[PBEsol on HSE06 geometries] diamond-cubic Ge (Fd-3m), interstitial vanadium (V, which isn't a vacancy), at the measured lattice, charge +2, spin 3/2, about Td symmetry, nucleus: Ge with 4 Ge at 2.44 Å, 5.02 Å from the atom with the most spin, mean of 4 alike: atomic spin population (Voronoi partitioning) = 0.014 electrons
[rev-vdW-DF2] uncovered (10-10) surface of hexagonal wurtzite-type ZnO, ordered monolayer of the carboxylic acid C19H38O2 (R-COOH → RCOO* + H*, R = octadecyl, H* on a surface anion), molecules packed at 4.47 per nm², 3 to a cell (remark: this kind of calculation missed its lab check; such changes were mostly too negative): ΔWF upon coating (vacuum-level offset, band bending not included) = -0.60 eV
[PBEsol on HSE06 geometries] monoclinic HfO2, Sn–La defect pair (Sn_Hf–La_Hf), charge 0, spin 1/2, about C1 symmetry, nucleus: Hf with 7 O at 2.03 to 2.21 Å, 2.18 Å from the atom with the most spin (remark: the isotropic part lacks core polarization): A_iso(¹⁷⁷Hf) = -8.76 MHz, ¹⁷⁷Hf anisotropic hyperfine parameter b (A∥ = a + 2b) = -0.41 MHz
[r2SCAN with semicore states] amorphous In-Ga-Zn-O (In:Ga:Zn = 1:2:1), O atom (bonded to 1 In and 2 Ga at 1.86 to 2.25 Å), defect-free, melt-quenched sample 7 (remark: such values missed their lab check; a learned potential made the glass): oxygen-17 quadrupolar coupling C_Q = 5.67 MHz